First-principles data

## C-type Y2O3, Cl_O, charge 0, spin 1/2, about C1 symmetry, nucleus: Y with 6 O at 2.24 to 2.38 Å, 3.65 Å from the atom with the most spin
PBEsol on HSE06 geometries results
remark: hardly checked against measurements for such a metal; the orbital term is left out, and may be large; the isotropic part lacks core polarization
A_iso(⁸⁹Y): -17.2 MHz
⁸⁹Y dipolar hyperfine coupling constant T (A∥ = A_iso + 2T): -2.31 MHz